First-principles data

With optB88-vdW//r²SCAN+rVV10, we obtain for dicarbonyl(cyclopentadienyl)(ethyl)ruthenium adsorbed on a full inhibitor layer of (dimethylamino)trimethylsilane (bound by SiMe3(NMe2) + H* → SiC3H9* + C2H7N; 0.7 per nm²) on model SiOCH: methylated a-SiO$_{2}$, 2.8 Si-CH$_{3}$ nm⁻², 1.4 OH nm⁻² (1.45 nm² cell) (remark: not checked against measurements; one patch of a glass that a learned potential made; the slab may have a lower form) an E$_{ads}$ of the molecule (negative = bound) of -0.84 eV.